Compound & Case & Functional & Remark & Result \\
\hline
In-Ga-Zn oxide (amorphous, 1:1:2 metal atomic ratio) & Zn atom (bonded to 5 O; 3.86 Å from the defect) at an O vacancy holding one H (charge -1; as H on metal; the missing O was bonded to 1 In, 1 Ga and 2 Zn; nearest metals Zn at 2.0 Å, Ga at 2.0 Å, In at 2.1 Å, Zn at 2.3 Å and Zn at 3.4 Å) & LAK on r2SCAN geometries & such values missed their lab check; a learned potential made the glass; it may ionize in a larger cell; metals trap two of the electrons, and in HSE06 such forms are almost never as stable as charge +1; the sign means little, as η is near 1 & quadrupole coupling C_Q of ⁶⁷Zn 22.7 MHz \\
low-density non-crystalline InGaZnO4 (mass density 5.53 g/cm³) & Zn atom (bonded to 4 O at 1.96 to 2.26 Å), defect-free, quenched sample 4 & r2SCAN with semicore states & such values missed their lab check; a learned potential made the glass & quadrupole coupling C_Q of ⁶⁷Zn 31.9 MHz \\
In-Ga-Zn oxide (amorphous, 1:3:6 metal atomic ratio) & Zn atom (bonded to 4 O at 1.94 to 2.05 Å), defect-free, quenched sample 4 & r2SCAN with semicore states & such values missed their lab check; a learned potential made the glass & quadrupole coupling C_Q of ⁶⁷Zn 18.2 MHz \\
amorphous GaZnO_x (Ga/Zn = 1/2) & Zn atom (bonded to 4 O at 1.91 to 2.12 Å), defect-free, quenched sample 2 & r2SCAN with semicore states & such values missed their lab check; a learned potential made the glass & quadrupole coupling C_Q of ⁶⁷Zn 29.8 MHz \\
amorphous InZnO_x (In/Zn = 1/3) & Zn atom (bonded to 3 O; to 4 O without the defect; 1.48 Å from the defect) at an O vacancy holding one H (charge -1; as H on metal; the missing O was bonded to 1 In and 3 Zn; nearest metals Zn at 1.5 Å, Zn at 1.7 Å, Zn at 1.8 Å, Zn at 2.6 Å and Zn at 2.9 Å) & HSE06 on r2SCAN geometries & such values missed their lab check; a learned potential made the glass; metals trap two of the electrons, and in HSE06 such forms are almost never as stable as charge +1 & quadrupole coupling C_Q of ⁶⁷Zn 14.8 MHz \\
amorphous In-Zn oxide (In:Zn = 1:5) & Zn atom (bonded to 4 O; 3.07 Å from the defect) at an O vacancy (charge +2; the missing O was bonded to 4 Zn; nearest metals Zn at 1.9 Å, Zn at 2.3 Å, Zn at 2.3 Å, Zn at 2.6 Å and Zn at 3.1 Å) & HSE06 on r2SCAN geometries & such values missed their lab check; a learned potential made the glass & quadrupole coupling C_Q of ⁶⁷Zn 21.2 MHz \\
In-Ga-Zn oxide (amorphous, 5:1:6 metal atomic ratio) & Zn atom (with a share of the trapped electrons; neighbours O at 1.93, 2.03 and 2.08 Å; nearest metal In at 2.59 Å; 4.19 Å from the defect) at interstitial H (charge -1; as a hydroxyl; nearest metals In at 2.6 Å, Zn at 2.6 Å, In at 2.7 Å, Zn at 2.7 Å and In at 2.8 Å) & LAK on r2SCAN geometries & such values missed their lab check; a learned potential made the glass; the structure isn't a minimum in HSE06; it may ionize in a larger cell; metals trap two of the electrons, and in HSE06 such forms are almost never as stable as charge +1 & quadrupole coupling C_Q of ⁶⁷Zn 13.4 MHz; field-gradient asymmetry η 0.79 \\
amorphous In-Ga-Zn oxide (In:Ga:Zn = 1:1:4) & Zn atom (bonded to 4 O at 1.86 to 2.11 Å), defect-free, quenched sample 4 & HSE06 on r2SCAN geometries & such values missed their lab check; a learned potential made the glass & quadrupole coupling C_Q of ⁶⁷Zn -24.9 MHz \\
amorphous In-Ga-Zn oxide (In:Ga:Zn = 1:2:1) & Zn atom (bonded to 4 O; to 5 O without the defect; 2.42 Å from the defect) at an O vacancy holding two H (charge 0; as two H on metals; the missing O was bonded to 1 In, 2 Ga and 1 Zn; nearest metals Ga at 1.8 Å, Ga at 2.1 Å, In at 2.1 Å, Zn at 2.6 Å and Zn at 3.6 Å) & HSE06 on r2SCAN geometries & such values missed their lab check; a learned potential made the glass & quadrupole coupling C_Q of ⁶⁷Zn 25.4 MHz \\
In-Ga-Zn oxide (amorphous, 4:2:3 metal atomic ratio) & Zn atom (neighbours O at 1.96, 1.96 and 1.98 Å; H at 1.65 Å; nearest metal Ga at 3.03 Å; 1.65 Å from the defect) at an O vacancy holding one H (charge -1; as H on metal; the missing O was bonded to 1 In, 1 Ga and 1 Zn; nearest metals Ga at 1.4 Å, In at 1.8 Å, Zn at 2.2 Å, In at 3.2 Å and Zn at 3.3 Å) & LAK on r2SCAN geometries & such values missed their lab check; a learned potential made the glass; it may ionize in a larger cell; metals trap two of the electrons, and in HSE06 such forms are almost never as stable as charge +1 & quadrupole coupling C_Q of ⁶⁷Zn 17.3 MHz; field-gradient asymmetry η 0.54 \\
amorphous In-Ga-Zn oxide (In:Ga:Zn = 2:1:1) & Zn atom (bonded to 4 O and 1 H; to 5 O without the defect; 1.86 Å from the defect) at an O vacancy holding one H (charge +1; as H on metal; the missing O was bonded to 2 Ga and 1 Zn; nearest metals Ga at 1.8 Å, Zn at 1.9 Å, Ga at 2.6 Å, Ga at 2.7 Å and Ga at 3.7 Å) & LAK on r2SCAN geometries & such values missed their lab check; a learned potential made the glass & quadrupole coupling C_Q of ⁶⁷Zn -37.9 MHz \\
In-Ga-Zn oxide (amorphous, 3:1:2 metal atomic ratio) & Zn atom (bonded to 4 O; to 5 O without the defect; 1.99 Å from the defect) at an O vacancy (charge 0; the missing O was bonded to 1 In and 3 Zn; nearest metals In at 1.7 Å, Zn at 2.0 Å, Zn at 2.3 Å, Zn at 2.5 Å and Zn at 3.4 Å) & DFT (r2SCAN) & such values missed their lab check; a learned potential made the glass; it may ionize in a larger cell & quadrupole coupling C_Q of ⁶⁷Zn 12.8 MHz; field-gradient asymmetry η 0.89 \\
amorphous InZnO_x (In/Zn = 2/1) & Zn atom (neighbours O at 1.91, 1.96, 2.04 and 2.06 Å; nearest metal In at 3.02 Å; 2.45 Å from the defect) at interstitial H (charge +1; as a hydroxyl; nearest metals Zn at 2.4 Å, Zn at 2.5 Å, In at 2.6 Å, In at 2.7 Å and In at 2.9 Å) & LAK on r2SCAN geometries & such values missed their lab check; a learned potential made the glass; the sign means little, as η is near 1 & quadrupole coupling C_Q of ⁶⁷Zn -16.5 MHz; field-gradient asymmetry η 0.97 \\
amorphous InZnO_x (In/Zn = 1/2) & Zn atom (bonded to 4 O; 3.64 Å from the defect) at interstitial H (charge +1; as a hydroxyl; nearest metals Zn at 2.4 Å, Zn at 2.6 Å, Zn at 2.6 Å, Zn at 2.6 Å and Zn at 2.7 Å) & DFT (r2SCAN) & such values missed their lab check; a learned potential made the glass; the structure isn't a minimum in HSE06 & quadrupole coupling C_Q of ⁶⁷Zn -9.2 MHz; field-gradient asymmetry η 0.41 \\
amorphous InZnO_x (In/Zn = 1/1) & Zn atom (bonded to 4 O and 1 H; to 4 O without the defect; 1.93 Å from the defect) at an O vacancy holding one H (charge +1; as H on metal; the missing O was bonded to 1 In and 3 Zn; nearest metals Zn at 1.9 Å, In at 1.9 Å, Zn at 2.1 Å, Zn at 2.6 Å and Zn at 3.3 Å) & DFT (r2SCAN) & such values missed their lab check; a learned potential made the glass & quadrupole coupling C_Q of ⁶⁷Zn 18.5 MHz; field-gradient asymmetry η 0.67 \\
amorphous In-Ga-Zn oxide (In:Ga:Zn = 1:3:2) & Zn atom (bonded to 4 O at 1.92 to 2.16 Å), defect-free, quenched sample 5 & DFT (r2SCAN) & such values missed their lab check; a learned potential made the glass & quadrupole coupling C_Q of ⁶⁷Zn 24.3 MHz; field-gradient asymmetry η 0.50 \\